DFT results

Q: What does r2SCAN+rVV10 give for a surface Ta atom (bonded to 5 O, and to N of the adsorbate; 3.7 Å below the adsorbate-free surface's top heavy atom) beside the adsorbed product of the step O-Ti(NMe2)3* + H2O → O-Ti(NMe2)2(OH)* + HNMe2 (earlier: Ti(NMe2)4 binds at O-H and loses NMe2 as HNMe2) on amorphous Ta2O5 with 4.7 OH per nm² (coverage 0.79 per nm²) (remark: one small patch, and a learned potential made the glass; the surface is metastable, as it has a lower form; the product may have lower forms)?
A: The Ta-O bond length (min) is 1.93 angstrom, the maximum Ta–O bond length is 2.06 angstrom and the bond length between surface Ta and adsorbate N is 2.26 angstrom.